Computed values

crystal & symmetry & system & measured & theory & result \\
\hline
Ta3Nb2S2 & I4/mmm & - & - & r2SCAN & magnetic moment 0.0 μ_B/atom \\
hexagonal BN (boron nitride) & P63/mmc, hexagonal & - & BN (hexagonal, P63/mmc): formation enthalpy -252.5 kJ/mol (298 K) & PBE & ΔEf -1.3 eV atom⁻¹ \\
tetragonal MgMn4O5 & I-4m2, tetragonal & - & - & PBE & ΔEf -1.6 eV atom⁻¹ \\
rhombohedral Li3RhGe & R3m, rhombohedral & - & - & PBEsol & magnetic moment 0.0 μ_B/atom \\
orthorhombic Rb2Mg2AsP & Amm2, orthorhombic & - & - & r²SCAN+rVV10 & ΔEf -0.8 eV atom⁻¹ \\
hexagonal TlMnRhSe3 & P63mc, hexagonal & - & - & r2SCAN & volumetric mass density 7.06 g/cm³; decomposition energy (negative if stable) 27 meV atom⁻¹; E_coh per atom 3.68 eV atom⁻¹ \\
Ti3Ni7Al5 & R3m & - & - & PBE & V/N 13 A^3/atom \\
Ba2Al6S11 & P1 & - & - & HSEsol & ΔEf -1.5 eV atom⁻¹ \\
rhombohedral La2Cu8Zn9 & R-3m, rhombohedral & - & - & r2SCAN & magnetic moment 0.0 μ_B/atom \\
Ca6Ni7 & R-3m & - & - & r2SCAN & ΔEf 0.1 eV atom⁻¹ \\
monoclinic UZrO4Cl2 & Pm, monoclinic & spin polarization neglected & - & r²SCAN+rVV10 & volumetric mass density 5.43 g/cm³; E_coh per atom 6.14 eV atom⁻¹ \\
orthorhombic Cr3MnB2 & Fmm2, orthorhombic & - & - & r2SCAN & largest site-resolved magnetic moment 2.20 μ_B; magnetisation μ0M 0.31 T; abs(P(EF)) 16 % \\
cubic NbRh3B & Pm-3m, cubic & - & - & r2SCAN & largest site-resolved magnetic moment 0.75 μ_B; magnetisation μ0M 0.17 T; abs(P(EF)) 92 %; E(lowest non-FM order) − E(FM) 0.0 meV per magnetic atom \\
orthorhombic Ba2Cu2O5 & Pbam, orthorhombic & - & - & r2SCAN & volumetric mass density 6.39 g/cm³; decomposition energy (negative if stable) 85 meV atom⁻¹; E_coh per atom 4.58 eV atom⁻¹; DOS(EF) 0.26 per eV per atom \\
Sr2InRuO6 & P21/c & - & - & r2SCAN & V/N 13 A^3/atom \\
orthorhombic Mn3Ni8Cu2Ga3 & Pmmm, orthorhombic & transition: Curie & - & PBE linear response, mean field & TC^MFA (linear response) 523 K \\